When interstitial H in amorphous In-Ga-Sn oxide (In:Ga:Sn = 4:1:1) (155-atom sample no. 1) is calculated with r2SCAN (remark: a learned potential made the glass; not checked against measurements; the RPA puts such levels lower in energy), the +1/-1 charge-state transition level measured downward from the CBM (each charge at its preferred site, non-hydride configurations excluded at -1) is -1.42 eV.

We ran RPBE//r2SCAN+rVV10 on the removal of one surface atom as H2O(g) on hydroxylated monoclinic HfO2(001) with 7.6 μ-OH per nm², after adsorbing 7.6 HCl/nm² (periodic surface cell, 1.05 nm² in area) (remark: not checked against measurements; an upper bound) and found that its ΔE_rem (minimum over sites found, any ligands supplied by the surface) is 0.57 eV.

When the reaction MoF6 → MoF5* + F* at a full inhibitor layer of acetylacetone (enol) (bound by Hacac → C5H7O2* + H*; 0.7 per nm²) on a-SiO2 (4.1 OH/nm²) (1.45 nm² of surface per supercell) is calculated with rev-vdW-DF2//r2SCAN+rVV10 (remark: not checked against measurements; from a constrained structure, not a true saddle; one patch of a glass that a learned potential made; the slab has a lower form), the ΔE‡ relative to the separated reactants is 0.35 eV and the energy barrier with respect to the adsorbed state is 0.95 eV.

When the vacancy-Zr pair (V_N–Zr_Al) in AlN (ground-state configuration in each charge state) is calculated with DD-r2SCAN (remark: not checked against measurements), the lowest principal value of the force dipole tensor at defect charge q = 0 (positive when it dilates the crystal) is 5.1 eV, the intermediate eigenvalue of the elastic dipole tensor in charge state 0 (positive for lattice expansion) is 8.2 eV and the maximum eigenvalue of the elastic dipole tensor P_ij for q = 0 (positive = expansive) is 13.7 eV.

When the gas-phase ion-pair formation e⁻ + Ru(allyl)2(cod) → Ru(allyl)(cod)⁺ + allyl⁻ + e⁻ (cod: 1,5-cyclooctadiene) is calculated with B2GP-PLYP-D3(BJ)//ωB97X-D3(BJ) (remark: not checked against measurements), the thermodynamic threshold energy at 0 K is 8.51 eV.

When Bi(NMe2)3 adsorbed on hydroxylated α-Al2O3(0001), with 15.3 bridging OH per nm² (coverage 0.73 per nm², intact) is calculated with r2SCAN+rVV10 (remark: not checked against measurements), the adsorption energy (negative if bound) is -1.21 eV.

We ran scalar-relativistic LDA on the isolated neutral Mn–Mn diatomic system (energy: CM frame, scattering: classical, potential: repulsive part, state: lowest found) (remark: not checked against measurements) and found that its transport cross section at 100 eV is 2.79 Å², its transport cross section at 300 eV is 1.78 Å², its transport cross section at 1000 eV is 0.992 Å² and its transport cross section at 3000 eV is 0.519 Å².

When the bimolecular gas-phase exchange IrF6 + TiCl4 → IrClF5 + TiCl3F is calculated with PBE0-D3(BJ)//ωB97X-D3(BJ) (remark: not checked against measurements; strong spin-orbit coupling is left out), the molar reaction enthalpy Δ_rH at T = 298 K is -59.5 kJ mol⁻¹.

When the aqueous cleavage of the Si-O bond of SiF3-OB(OH)3⁻ (a cluster model of borosilicate glass) by H3PO4 (3 further explicit waters, etchant at 1 mol/L, associative path) is calculated with ωB97M-V/SMD//B3LYP-D4 (remark: this method missed its lab check), the electronic energy of the third intermediate (an adduct) with respect to the isolated reactants is -94.6 kJ mol⁻¹, the electronic energy of the fourth transition state relative to the separated reactants (2 H transfers) is -68.2 kJ/mol, the electronic energy ΔE of the fourth reaction intermediate (adduct) referenced to infinitely separated reactants is -78.4 kJ mol⁻¹, the electronic energy of the fifth saddle point (breaking of the silicon–oxygen bond) measured from the separated-reactant limit is -71.6 kJ mol⁻¹ and the ΔE_el(separated reactants → product complex) is -84.0 kJ mol⁻¹.

When tetraisopropoxohafnium adsorbed on a full inhibitor layer of butanethiol (bound by BuSH → C4H9S* + ½ H2; 6.1 per nm²) on bare Cu(111) (1.48 nm² cell) is calculated with r2SCAN+rVV10, the min. d(H···H) between adsorbate and inhibitor is 2.23 Å, the height of the precursor Hf atom above the topmost heavy atom of the undisturbed layer is 3.8 Å and the Bader charge of the adsorbate is 0.00 e.

When V_O + 1H defect complex in low-density a-InGaZnO4, ρ = 5.24 g cm⁻³ (two H–Zn bonds (1.62 Å, 1.77 Å), first O neighbour of H at 2.56 Å, defect in the -1 charge state) is calculated with r2SCAN (remark: a learned potential made the glass; this method's wavenumbers just missed their lab check), the highest hydrogen mode frequency, harmonic is 1564 cm^-1 and the Bader net charge on hydrogen is -0.44 e.

When the gas-phase dissociative electron attachment e⁻ + ZnCl2(SMe2) → ZnCl2⁻ + Me2S is calculated with PBE0-D3(BJ)//ωB97X-D3(BJ) (remark: not checked against measurements), the thermodynamic threshold energy at 0 K is -0.32 eV.

When the gas-phase ion-pair formation e⁻ + BMe(PH3) → B(PH3)⁺ + CH3⁻ + e⁻ is calculated with PBE0-D3(BJ)//ωB97X-D3(BJ) (remark: not checked against measurements; a ground state's spin is unsure), the thermodynamic threshold energy at 0 K is 10.98 eV.

We ran r2SCAN ΔSCF on an N atom (bonded to 1 N at 1.35 Å and 3 Ti at 2.01 to 2.06 Å; 2.7 Å from the defect's centre; in the electrode's outer plane) at interstitial O (2.4 Å into the electrode from the electrode's outer plane) in a stack of monoclinic ZrO2(010) sandwiched between TiN(001) electrodes with an excess of 5.5 O atoms/nm² (remark: atoms' shifts narrowly missed their lab check; one small model of the interface; includes a wider rearrangement of the stack; atoms move off their sites) and found that its E_B(N 1s) relative to E_F, calibrated to one measured peak is 397.42 eV and its N 1s core-level shift relative to the mean binding energy inside the defect-free electrode is 0.24 eV.

We ran r2SCAN on an O atom (bonded to 4 In; 3.67 Å from the defect) at interstitial H (charge -1; as a hydroxyl; nearest metals In at 2.7 Å, In at 2.9 Å, In at 2.9 Å, In at 3.0 Å and In at 3.2 Å) in non-crystalline In2O3 (remark: not checked against measurements; a learned potential made the glass; the structure isn't a minimum in HSE06; it may ionize in a larger cell; metals trap two of the electrons, and in HSE06 such forms are almost never as stable as charge +1; includes a lasting rearrangement of the glass; without the cell's charged background, about 0.2 eV higher per unit of positive charge; with the core hole its sign may differ) and found that its initial-state O 1s binding energy relative to the average for oxygen in the defect-free film is 0.24 eV and its initial-state contribution to the O 1s binding energy shift, referenced to the same atom with no defect present is 0.26 eV.

We ran transition-state theory on optB88-vdW//r2SCAN+rVV10 on Mo(CO)6 adsorbed on Mo(110) with a (2×1) array of threefold-coordinated O adatoms at a coverage of 0.5 ML (1.12 nm² of surface per supercell) (remark: not checked against measurements) and found that its base-10 logarithm of the rate constant for desorption of the intact molecule in s⁻¹ at 150 °C is 12.7.